First-principles data

Q: What does band alignment in G0W0 (on r2SCAN's bands) give for the (112̄2) surface of AlBiO₆Te [P312]?
A: The ionization energy (G0W0) is 7.80 eV and the EA (G0W0) is 3.21 eV.

Task: estimate the band alignment in G0W0 (on r2SCAN's bands) result for the (110) surface of SiSe2 [I-42d].
Answer: ionization energy (G0W0) 7.71 eV and depth of the G0W0 conduction band minimum below the vacuum level at the most stable surface 3.81 eV

Task: estimate the band alignment in G0W0 (on r2SCAN's bands) result for the (110) surface of chalcopyrite GaLiTe₂ [I4̄2d] (atoms: as cut).
Answer: ionization energy (G0W0) 6.19 eV and EA (G0W0) 3.24 eV

Task: estimate the band alignment in G0W0 (on r2SCAN's bands) result for the (010) surface of CdGaAsS [Pca21].
Answer: ionization energy (G0W0) 6.01 eV and depth of the G0W0 conduction band minimum below the vacuum level at the most stable surface 4.16 eV

When Bi2O9SrTa2 (Cmc21) is measured, the electron affinity is 3.4 eV (film, XPS).
Task: estimate the band alignment in G0W0 (on r2SCAN's bands) result for the (100) surface of orthorhombic Bi₂O₉SrTa₂ [Cmc2₁].
Answer: ionization energy (G0W0) 8.88 eV and depth of the G0W0 conduction band minimum below the vacuum level at the most stable surface 4.72 eV

Q: What does band alignment in G0W0 (on r2SCAN's bands) give for the (100) surface of CdN₂Si [Pna2₁]?
A: The ionization energy (G0W0) is 6.56 eV and the depth of the G0W0 conduction band minimum below the vacuum level at the most stable surface is 3.47 eV.

Q: What does G0W0@r2SCAN, with the vacuum from r2SCAN give for the (100) surface of Cl₂F₂PbSr [P4mm] (remark: a learned potential puts a cut that couldn't be used 0.24 J/m² lower)?
A: The ionization energy (G0W0) is 8.71 eV and the EA (G0W0) is 2.34 eV.

Q: What does band alignment in G0W0 (on r2SCAN's bands) give for the (112̄0) surface of O₃SrZr [R3m] (remark: the crystal distorts in a learned potential)?
A: The ionization energy (G0W0) is 7.35 eV and the depth of the G0W0 conduction band minimum below the vacuum level at the most stable surface is 1.74 eV.

Task: estimate the band alignment in G0W0 (on r2SCAN's bands) result for the (201̄) surface of alpha-Ga₄GeO₈.
Answer: ionization energy (G0W0) 10.73 eV and depth of the G0W0 conduction band minimum below the vacuum level at the most stable surface 5.65 eV

Q: What does band alignment in G0W0 (on r2SCAN's bands) give for the (010) surface of As₂MoO₆ [Aea2]?
A: The ionization energy (G0W0) is 8.51 eV and the depth of the G0W0 conduction band minimum below the vacuum level at the most stable surface is 5.19 eV.

Q: What does band alignment in G0W0 (on r2SCAN's bands) give for the (0001) surface of rhombohedral Al₄C₃ (atoms: as cut)?
A: The ionization energy (G0W0) is 4.47 eV and the EA (G0W0) is 2.07 eV.

Q: What does band alignment in G0W0 (on r2SCAN's bands) give for the (010) surface of CsBiHgTe3 [Cmcm] (remark: about 1.6 eV more on a face of like energy)?
A: The ionization energy (G0W0) is 3.79 eV, the EA (G0W0) is 2.57 eV and the OER overpotential χ(O₂) supplied by the G₀W₀ valence band edge at pH 7 is -1.47 eV.

Q: What does band alignment in G0W0 (on r2SCAN's bands) give for the (110) surface of Ge₂SeTe₂ [Fdd2]?
A: The ionization energy (G0W0) is 6.25 eV and the EA (G0W0) is 3.97 eV.

Task: estimate the band alignment in G0W0 (on r2SCAN's bands) result for the (011̄) surface of Bi₂K₄O₅ [P1̄].
Answer: ionization energy (G0W0) 5.03 eV, EA (G0W0) 0.48 eV, conduction-band margin for H₂ generation at pH 7 from one-shot GW 3.55 eV, OER overpotential χ(O₂) supplied by the G₀W₀ valence band edge at pH 7 -0.22 eV and min(HER margin, OER margin) at pH = 7 (G0W0, lowest-energy facet) -0.22 eV

Q: What does band alignment in G0W0 (on r2SCAN's bands) give for the (100) surface of Sm4O4Se3 [Amm2] (remark: a learned potential puts a cut that couldn't be used 0.13 J/m² lower; 4f levels left out)?
A: The ionization energy (G0W0) is 5.76 eV, the EA (G0W0) is 3.29 eV, the G₀W₀ hole barrier Φ_h from Si at the lowest-energy surface is -0.18 eV, the lowest carrier injection barrier from silicon in single-shot GW is -0.18 eV and the ΔE_c relative to Si (G₀W₀, lowest-energy surface) is 1.32 eV.

Task: estimate the band alignment in G0W0 (on r2SCAN's bands) result for the (010) surface of M'-O₄TaY.
Answer: ionization energy (G0W0) 9.07 eV and depth of the G0W0 conduction band minimum below the vacuum level at the most stable surface 2.79 eV